First-principles data

Li2 Se2 Sr1 (C2/c); WC; hole eff. mass (directional harmonic avg.): 0.518 m_e
Cd1 Te1 (P4₂/mnm), +1.12% [001]/[110] shear strain; MVS; hole eff. mass (directional harmonic avg.): 0.420 m_e; vs expt.: unstrained Cd1 Te1 (F-43m): hole mass 0.63 m_e